DFT results

r2SCAN+rVV10 run on Y_Hf + V_O complex at the (010)-plane 180° domain wall in Pca2₁ orthorhombic HfO2, with the tetragonal pattern kept and the polar layers in register, charge +1, defect at (0, 0, 0) and (-0.25, -0.25, -0.25) of the non-polar parent's cell, 3-fold O site, one defect per 53 Å² of wall (remark: not checked against measurements; uncorrected for its images' field, which can attract the wall; the defect changes its form as the wall passes) finished: abs(E_domain 1 − E_domain 2) of the defect = 0.079 eV
HSE06 on r2SCAN+rVV10 geometries run on W_Hf at the 180° domain wall on (010) in polar orthorhombic Hf0.5Zr0.5O2 (space group Pca2_1), with the tetragonal pattern kept and the polar layers in register, cations ordered in planes that alternate along c, charge +2, defect at (0, 0, 0) of the non-polar parent's cell, one defect per 53 Å² of wall (remark: not checked against measurements; uncorrected for its images' field, which can attract the wall) finished: abs(E_domain 1 − E_domain 2) of the defect = 0.001 eV
r2SCAN on r2SCAN+rVV10 geometries run on La_Hf + V_O complex at the (010)-plane 180° domain wall in Pca2₁ orthorhombic HfO2, with the tetragonal pattern kept and the polar layers in register, charge +1, defect at (0, 0, 0) and (-0.25, -0.25, -0.25) of the non-polar parent's cell, 3-fold O site, one defect per 53 Å² of wall (remark: not checked against measurements; the defect's form is only metastable; uncorrected for its images' field, which can attract the wall; the defect changes its form as the wall passes) finished: abs(E_domain 1 − E_domain 2) of the defect = 0.297 eV
r2SCAN on r2SCAN+rVV10 geometries run on Y_Hf + V_O complex at the (010)-plane 180° domain wall in Pca2₁ orthorhombic Hf0.5Zr0.5O2, with the tetragonal pattern kept and the polar layers in register, cations ordered in planes that alternate along c, charge +1, defect at (0, 0, 0) and (0.25, -0.25, -0.25) of the non-polar parent's cell, 3-fold O site, one defect per 53 Å² of wall (remark: not checked against measurements; uncorrected for its images' field, which can attract the wall; the defect changes its form as the wall passes) finished: abs(E_domain 1 − E_domain 2) of the defect = 0.076 eV
r2SCAN+rVV10 run on Si_Zr at the 180° domain wall on (100) in polar orthorhombic ZrO2 (space group Pca2_1), with the tetragonal pattern reversed and the polar layers in register, charge 0, defect at (0, 0, 0) of the non-polar parent's cell, one defect per 51 Å² of wall (remark: not checked against measurements; the defect partly reverses its neighbours; the two domains differ here, though by symmetry they shouldn't) finished: abs(E_domain 1 − E_domain 2) of the defect = 0.031 eV
HSE06 on r2SCAN+rVV10 geometries run on Hf_Zr at the 180° domain wall on (100) in polar orthorhombic Hf0.5Zr0.5O2 (space group Pca2_1), with the tetragonal pattern kept and the polar layers in register, cations ordered in planes that alternate along c, charge 0, defect at (0.5, 0, 0.5) of the non-polar parent's cell, one defect per 51 Å² of wall (remark: not checked against measurements) finished: abs(E_domain 1 − E_domain 2) of the defect = 0.002 eV
HSE06 on r2SCAN+rVV10 geometries run on Nb_Hf at the 180° domain wall on (100) in polar orthorhombic HfO2 (space group Pca2_1), with the tetragonal pattern kept and the polar layers in register, charge +1, defect at (0, 0, 0) of the non-polar parent's cell, one defect per 51 Å² of wall (remark: not checked against measurements; uncorrected for its images' field, which can attract the wall) finished: abs(E_domain 1 − E_domain 2) of the defect = 0.006 eV
r2SCAN on r2SCAN+rVV10 geometries run on Sr in place of Hf at the 180° domain wall on (100) in polar orthorhombic (Pca21) HfO2, with the tetragonal pattern kept and the polar layers in register, charge -2, defect at (0, 0, 0) of the non-polar parent's cell, one defect per 51 Å² of wall (remark: not checked against measurements; uncorrected for its images' field, which can attract the wall) finished: abs(E_domain 1 − E_domain 2) of the defect = 0.009 eV
PBEsol on r2SCAN+rVV10 geometries run on Al in place of Hf at the 180° domain wall on (010) in polar orthorhombic (Pca21) HfO2, with the tetragonal pattern kept and the polar layers in register, charge -1, defect at (0, 0, 0) of the non-polar parent's cell, one defect per 53 Å² of wall (remark: not checked against measurements; uncorrected for its images' field, which can attract the wall) finished: abs(E_domain 1 − E_domain 2) of the defect = 0.001 eV
LDA on r2SCAN+rVV10 geometries run on Hf in place of Zr at the 180° domain wall on (100) in polar orthorhombic (Pca21) ZrO2, with the tetragonal pattern kept and the polar layers in register, charge 0, defect at (0, 0, 0) of the non-polar parent's cell, one defect per 51 Å² of wall (remark: not checked against measurements) finished: abs(E_domain 1 − E_domain 2) of the defect = 0.000 eV
HSE06 on r2SCAN+rVV10 geometries run on Y_Zr + V_O complex at the (100)-plane 180° domain wall in Pca2₁ orthorhombic ZrO2, with the tetragonal pattern reversed and the polar layers in register, charge +1, defect at (0, 0, 0) and (0.25, -0.25, 0.25) of the non-polar parent's cell, 3-fold O site, one defect per 51 Å² of wall (remark: not checked against measurements; the defect changes its form as the wall passes; uncorrected for its images' field, which can attract the wall) finished: abs(E_domain 1 − E_domain 2) of the defect = 0.001 eV
PBEsol on r2SCAN+rVV10 geometries run on wurtzite AlN with La replacing Al at the 180° domain wall on (21-30), an IDB* with a kink every 2½ cells, whose step moves those kinks, charge 0, one defect per 82 Å² of wall (remark: not checked against measurements) finished: abs(E_domain 1 − E_domain 2) of the defect = 0.001 eV
LDA on r2SCAN+rVV10 geometries run on Al_Zr at the 180° domain wall on (100) in polar orthorhombic ZrO2 (space group Pca2_1), with the tetragonal pattern reversed and the polar layers in register, charge -1, defect at (0, 0, 0) of the non-polar parent's cell, one defect per 51 Å² of wall (remark: not checked against measurements; uncorrected for its images' field, which can attract the wall) finished: abs(E_domain 1 − E_domain 2) of the defect = 0.005 eV
PBEsol on r2SCAN+rVV10 geometries run on Al_Hf + V_O complex at the (100)-plane 180° domain wall in Pca2₁ orthorhombic Hf0.5Zr0.5O2, with the tetragonal pattern reversed and the polar layers in register, cations ordered in planes that alternate along c, charge +1, defect at (0, 0, 0) and (-0.25, -0.25, -0.25) of the non-polar parent's cell, 3-fold O site, one defect per 51 Å² of wall (remark: not checked against measurements; the defect changes its form as the wall passes; the defect's form is only metastable; uncorrected for its images' field, which can attract the wall) finished: abs(E_domain 1 − E_domain 2) of the defect = 0.107 eV
r2SCAN+rVV10 run on La_Hf + V_O complex at the (100)-plane 180° domain wall in Pca2₁ orthorhombic Hf0.5Zr0.5O2, with the tetragonal pattern reversed and the polar layers in register, cations ordered in planes that alternate along c, charge +1, defect at (0, 0, 0) and (0.25, -0.25, 0.25) of the non-polar parent's cell, 3-fold O site, one defect per 51 Å² of wall (remark: not checked against measurements; the defect changes its form as the wall passes; the defect's form is only metastable; uncorrected for its images' field, which can attract the wall) finished: abs(E_domain 1 − E_domain 2) of the defect = 0.009 eV
PBEsol on r2SCAN+rVV10 geometries run on Si_Hf at the 180° domain wall on (010) in polar orthorhombic Hf0.5Zr0.5O2 (space group Pca2_1), with the tetragonal pattern kept and the polar layers in register, cations ordered in planes that alternate along c, at -2% biaxial strain across the polar axis, charge 0, defect at (0, 0, 0) of the non-polar parent's cell, one defect per 53 Å² of wall (remark: not checked against measurements) finished: abs(E_domain 1 − E_domain 2) of the defect = 0.005 eV
r2SCAN on r2SCAN+rVV10 geometries run on Ta in place of Hf paired with N in place of O at the 180° domain wall on (010) in polar orthorhombic (Pca21) Hf0.5Zr0.5O2, with the tetragonal pattern kept and the polar layers in register, cations ordered in planes that alternate along c, charge 0, defect at (0, 0, 0) and (0.25, -0.25, 0.25) of the non-polar parent's cell, 3-fold O site, one defect per 53 Å² of wall (remark: not checked against measurements) finished: abs(E_domain 1 − E_domain 2) of the defect = 0.398 eV
HSE06 on r2SCAN+rVV10 geometries run on Sr in place of Hf at the 180° domain wall on (010) in polar orthorhombic (Pca21) Hf0.5Zr0.5O2, with the tetragonal pattern kept and the polar layers in register, cations ordered in planes that alternate along c, charge -2, defect at (0, 0, 0) of the non-polar parent's cell, one defect per 53 Å² of wall (remark: not checked against measurements; uncorrected for its images' field, which can attract the wall) finished: abs(E_domain 1 − E_domain 2) of the defect = 0.003 eV
r2SCAN+rVV10 run on N_O at the 180° domain wall on (010) in polar orthorhombic Hf0.5Zr0.5O2 (space group Pca2_1), with the tetragonal pattern kept and the polar layers in register, cations ordered in planes that alternate along c, at +1% biaxial strain across the polar axis, charge -1, defect at (0.25, 0.75, 0.25) of the non-polar parent's cell, 3-fold O site, one defect per 53 Å² of wall (remark: not checked against measurements; uncorrected for its images' field, which can attract the wall) finished: abs(E_domain 1 − E_domain 2) of the defect = 0.021 eV
r2SCAN+rVV10 run on Gd_Hf defect at the head-to-tail 90° (011) domain wall in Pca21 HfO2, a twin that exchanges b and c, by the operation (a,c,b), charge -1, defect at (0.5, 0.5, 0) of the non-polar parent's cell, one defect per 74 Å² of wall (remark: not checked against measurements; the two domains differ here, though by symmetry they shouldn't; the periodic cell distorts the wall's potential step; uncorrected for its images' field, which can attract the wall) finished: abs(E_domain 1 − E_domain 2) of the defect = 0.032 eV
r2SCAN+rVV10 run on N_O at the 180° domain wall on (100) in polar orthorhombic HfO2 (space group Pca2_1), with the tetragonal pattern kept and the polar layers in register, charge -1, defect at (0.25, 0.75, 0.25) of the non-polar parent's cell, 3-fold O site, one defect per 51 Å² of wall (remark: not checked against measurements; uncorrected for its images' field, which can attract the wall) finished: abs(E_domain 1 − E_domain 2) of the defect = 0.003 eV
LDA on r2SCAN+rVV10 geometries run on V_O at the 180° domain wall parallel to (010) in the polar orthorhombic Pca2₁ phase of HfO2, with the tetragonal pattern kept and the polar layers in register, charge +2, defect at (0.25, 0.75, 0.25) of the non-polar parent's cell, 3-fold O site, one defect per 53 Å² of wall (remark: not checked against measurements; uncorrected for its images' field, which can attract the wall) finished: abs(E_domain 1 − E_domain 2) of the defect = 0.021 eV
r2SCAN+rVV10 run on proton bonded to O at the 180° domain wall on (010) in polar orthorhombic (Pca2₁) Hf0.5Zr0.5O2, with the tetragonal pattern kept and the polar layers in register, cations ordered in planes that alternate along c, charge +1, defect at (0.25, 0.75, 0.25) of the non-polar parent's cell, 3-fold O site, one defect per 53 Å² of wall (remark: not checked against measurements; the proton changes its anion as the wall passes; uncorrected for its images' field, which can attract the wall) finished: abs(E_domain 1 − E_domain 2) of the defect = 0.025 eV
LDA on r2SCAN+rVV10 geometries run on Ta_Hf at the 180° domain wall on (100) in polar orthorhombic HfO2 (space group Pca2_1), with the tetragonal pattern kept and the polar layers in register, charge +1, defect at (0, 0, 0) of the non-polar parent's cell, one defect per 51 Å² of wall (remark: not checked against measurements; uncorrected for its images' field, which can attract the wall) finished: abs(E_domain 1 − E_domain 2) of the defect = 0.003 eV